Calculated properties

| Compound | Space group | Case | Method | Result |
|---|---|---|---|---|
| YTaGa | P4/nmm | - | SevenNet-l3i5 (machine-learned potential) | cell volume per atom 21.6 Å³/atom |
| BaPdGa3 | I4mm | - | PBEsol | in-plane ρλ product 10.91 10⁻¹⁶ Ω m²; bulk resistivity × MFP, c direction 20.85 10⁻¹⁶ Ω m²; Hill-averaged Poisson ratio 0.307; aggregate compressional wave velocity V_P 3.885 km s⁻¹; aggregate shear-wave velocity V_S 2.050 km s⁻¹; Debye temperature from elastic constants 246.3 K |
| Cu2CdGeTe4 | I-42m | under an applied pressure of 0.5 GPa | PBEsol | computed E_g 0.00 eV |
| Ag2CdHfS2Te2 | Fmm2 | - | HSE06 | enthalpy of formation -0.64 eV per atom |